We ran MACE-MPA-0 (machine-learned potential) on Co2 Li1 Si1 in Fm-3m (remark: without LO-TO splitting) and found that its top zone-centre optical mode is 467 cm⁻¹.

When Hg1 W3 in Pm-3n is calculated with HISS (remark: without LO-TO splitting), the top zone-centre optical mode is 194 cm⁻¹.

We ran PET-OMat-S (machine-learned potential) on Zr2RuSi2 in Immm (-1% uniaxial strain along [001]) (remark: without LO-TO splitting) and found that its top zone-centre optical mode is 419 cm⁻¹.

We ran GGA-PBEsol on Co2FeGa in P4/mmm (remark: without LO-TO splitting) and found that its top zone-centre optical mode is 297 cm⁻¹.